First-principles data

- Cr1 N5 Nb1 W3 [P3m1]: DFT-PBEsol (remark: doubtful) largest local magnetic moment (spin contribution) 0.588 μ_B
- TaNBr [Cmmm], at 8 GPa: DFT-PBEsol computed VBM–CBM gap 0.0 eV
- ordered W0.25Mo0.75Te2 [Imm2], at 1.5 GPa: r2SCAN+rVV10 lattice constant a 3.522 Å, lattice constant b 27.75 Å, unit cell dimension c 6.102 Å, ρ 8.309 g/cm3, average nearest-neighbor distance 2.716 Å, distance from tungsten to the closest atom in its first coordination shell 2.716 Å
- Cu1 La1 O1 S1 [P4/nmm], +1.5% biaxial strain in the (110) plane, other dimensions held: PW91 m_h* (harmonic average over directions) 0.871 m0
- Cs2Mg2SbBi [P4mm]: PET-OMat-S (machine-learned potential) single-crystal elastic constant C44 8.91 GPa
- Mg1 Mn1 Te2 [P3m1]: DFT-PBEsol (remark: not the ground state) ρ 4.361 g/cm3, average nearest-neighbor distance 2.717 Å, lattice constant a 4.497 Å, unit cell dimension c 7.269 Å, mean distance between the manganese site and the 4 closest atoms 2.712 Å
- Mg2 O3 Zn1 [C2/m], -0.75% biaxial strain in the (001) plane: DFT-PBE maximum first-shell bond length around oxygen 2.169 Å, strain along the (001) plane normal 0.428 %
- ordered In1.5Ga0.5O3 [R3]: SevenNet-0 (machine-learned potential) volume 12 Å3/atom
- β-H2CoO2: DFT (r2SCAN) (remark: doubtful: the average over energy may be far from the value at the Fermi level itself, and can even change the other way) density of states within about 0.2 eV of the Fermi energy 1.023 states/eV per atom
- As1 Sb3 [R-3m], -1.5% biaxial strain in the (0001) plane: PET-OMAD-S (machine-learned potential) lowest zone-center optical phonon frequency (negative if imaginary) 43.52 cm⁻¹
- Eu1 O3 Ti1 [Pm-3m], +1.2% biaxial strain in the (110) plane: DFT-PBEsol (remark: doubtful) density of states within about 0.2 eV of the Fermi energy 0.762 states/eV per atom, spin polarization near E_F 74.00 %
- Mo1 Nb1 S1 Se3 [P3m1], -1.5% biaxial strain in the (0001) plane: r2SCAN+rVV10 Fermi-level density of states 0.465 states/eV per atom
- In1 N5 Sc3 Y1 [I4mm]: DFT-PBEsol volume 12 Å3/atom
- Rb2GeSe3 [C2/m]: DFT-PBE average electron effective mass 0.96 m0
- Co1 Fe4 Ni4 Pt1 [Pm]: EAM (force field) compression modulus 157 GPa
- Ag1 Cu5 Sn2 [Pm], +0.8% uniaxial strain along [001]: revPBE density of states within about 0.2 eV of the Fermi energy 0.259 states/eV per atom
- Ag3 As1 O3 [R3c]: DFT-PBEsol volume 14 Å3/atom
- Ag1 La3 S7 Si1 [P6_3], -2.25% uniaxial strain along [0001], other dimensions held: DFT (r2SCAN) computed VBM–CBM gap 2.2 eV
- ZnSiN2 [P3m1], -1.2% biaxial strain in the (0001) plane: PET-OMat-S (machine-learned potential) (remark: without LO-TO splitting) highest-frequency Γ mode without LO–TO splitting 988 cm⁻¹
- C2 Ta1 Zr1 [P4/mmm], +6.75% shear strain between [001] and [110]: DFT (r2SCAN) lowest zone-center optical phonon frequency (negative if imaginary) 174.1 cm⁻¹
- InGa2N3 [P63mc], +1% uniaxial strain along [11-20]: HSE06@PBE computed E_g^dir 1.614 eV
- reidite (ZrSiO4) [I41/a], +2% biaxial strain in the (100) plane, other dimensions held: DFT-PBEsol average nearest-neighbor distance 1.753 Å, distance from oxygen to the closest atom in its first coordination shell 1.672 Å, maximum first-shell bond length around oxygen 1.674 Å
- CoNiF4 [Cmmm]: PBEsol+U magnetic moment per atom 0.2 μB/atom
- Ag1 As1 [P6_3/mmc]: PET-OMAD-S (machine-learned potential) (remark: without LO-TO splitting) highest-frequency Γ mode without LO–TO splitting 190 cm⁻¹